DFT results

compound; space group; system; method; workfunction [eV]
CaNi2P4; Fddd; (010) surface, 11.5 Å film; WC; 3.68